We ran isotropic Eliashberg theory in r²SCAN on titanium copper nitride (Ti2CuN) (No. 194) and found that its isotropic Eliashberg Tc (r2SCAN) is 0.1 K.
When intermetallic YMgRh4 (No. 216) is calculated with isotropic Eliashberg theory in r²SCAN, the isotropic Eliashberg Tc (r2SCAN) is 1.6 K.